Simulation summary

Within r2SCAN meta-GGA, the (110) surface of HgLi<sub>3</sub> [Fm-3m] (4.6 Å thin film) is found to have a calculated band gap of 0.0 eV.

The (0001) surface of β-Ge3N4 [P63/m] (4.6 Å film) was studied in HSE06@PBE, where its calculated band gap equals 1.6 eV.

3R-CuInO<sub>2</sub> was studied in DFT-LDA (remark: doubtful: the gap is so narrow that the bands may be crossed or inverted), where its calculated band gap equals 0.1 eV.

Within HSE06@PBE, an isolated sheet of Sb<sub>2</sub>Se<sub>2</sub>Te [R3m] (3-layer) is found to have a calculated band gap of 0.3 eV.

Within DFT-LDA, a two-dimensional structure of monoclinic In6TeSSe4 [Cm, no. 8] (layer count 1) is found to have a calculated band gap of 1.4 eV.

Within DFT (PBE), AlInGa4P3As3 [P1] is found to have a calculated band gap of 1.0 eV.

Measurements on H2NiO2 (P-3m1) find an optical gap of 3.7 eV (approximate, p-type, discharged electrode material, optical absorption). Within PW91, a sheet of H2NiO2 [P-3m1] (1 layer) is found to have a calculated band gap of 0.9 eV.

An isolated sheet of BiSbTe<sub>3</sub> [C2/m] (2-layer) was studied in HSE06@PBE, where its calculated band gap equals 0.7 eV.